Calculated properties

Sr2IrInO6 (C2/m), neutral O vacancy (4-fold site), 30-atom cell, from the pure elements by r2SCAN => formation energy 3.51 eV
PdLa3 (Pnma, no. 62) by PBEsol => formation energy -0.39 eV per atom
InPdRhY(110) surface (F-43m, no. 216), 9.4 Å film by PBEsol => surface energy 1.15 J/m²
Pt2ZrS2Te4 (P3m1, no. 156), neutral S vacancy (site 2 of 2), 36-atom cell by rev-vdW-DF2 => density of states within about 0.4 eV of the Fermi level 0.392 states/eV per atom
Al2Zn2Mg7 (C2/m, no. 12) by PBEsol => density of states within about 0.4 eV of the Fermi level 0.383 states/eV per atom, shear modulus (Hill average) 20.33 GPa, Young's modulus (Hill average) 53.53 GPa, Poisson's ratio (Hill average) 0.317, longitudinal speed of sound in a polycrystal 5.264 km/s, transverse speed of sound in a polycrystal 2.726 km/s
ZnTi6As2 (P31m, no. 157), neutral Ti-on-Zn antisite defect, 54-atom cell, from the pure elements by r2SCAN+SOC (remark: doubtful: it includes the strain energy of another functional's geometry) => formation energy 1.23 eV
CdSn2As2 (R-3m) by PET-OMAD-S (machine-learned potential) => volume 24.0 Å³ per atom
La2AcO4Br (P4/mmm, no. 123) by SevenNet-l3i5 (machine-learned potential) => volume 21.2 Å³ per atom
YLu3Zn4P4O4 (Pm) by MACE-MPA-0+D3(BJ) (machine-learned potential) => volume 15.8 Å³ per atom
Ge4STe3 (Cm, no. 8), P substitutional on Te (site 1 of 4), 1 in 12 by HSE06 (remark: doubtful: it includes the strain energy of another functional's geometry) => substitution energy 0.81 eV
Nb2PbBaO6 (P4/mmm, no. 123) by BEEF-vdW => density of states within about 0.4 eV of the Fermi level 0.307 states/eV per atom
FeCuCa2O3S, (100)-oriented film, about 8 Å thick, with Al for the outermost Fe by PBEsol => net magnetic moment 0.23 μB per atom
Lu2Te3 (Fddd), (010) surface, 11.9 Å film by WC => electron affinity 4.14 eV
ZnHg2CdS4 (R3m, no. 160), Ga substitutional on Zn, 1 in 4 by r2SCAN => substitution energy 1.00 eV
ZnCuPdLa (R3m, no. 160), In substitutional on Zn, 1 in 8 by r2SCAN => lattice constant a 4.393 Å, lattice constant c 14.59 Å, mean distance from the doped site to its 6 nearest neighbours 2.685 Å, change in volume per atom 1.376 %
Ge5Si2 (Cm, no. 8), neutral Ge vacancy (site 7 of 10), 42-atom cell, Ge-rich by PBEsol (remark: doubtful) => formation energy 2.50 eV
CsK2CdF5 (Immm) by r2SCAN => formation energy -2.81 eV per atom
Ga2AlAsSb2 (Cm), Mg substituting for Al, 1 in 6 by PBEsol (remark: doubtful) => substitution energy 0.30 eV
Co3RbO6(010) surface (C2/m, no. 12), 16.8 Å film by r2SCAN => work function 5.60 eV
CrCs4Se4 (I-42m, no. 121) by PBEsol => largest spin moment on one atom 1.987 μB
chromous bromide (CrBr2) (P4_2/mnm, no. 136), (001) face, 7.5 Å film by PBEsol+U (remark: doubtful: it includes the strain energy of another functional's geometry) => surface energy 0.58 J/m²
Al16Ir7Ti6 (Fm-3m, no. 225), In substitutional on Ir (site 2 of 2), 1 in 7 by r2SCAN => density of states within about 0.4 eV of the Fermi level 0.316 states/eV per atom
perovskite caesium calcium hydride, neutral Li at an interstitial site, 40-atom cell by AM05 => calculated widest gap near the Fermi level 2.929 eV, calculated gap between filled and empty levels 0.000 eV
Ni6PdFe3 (P2_1/m, no. 11) by PBEsol => bulk modulus 214 GPa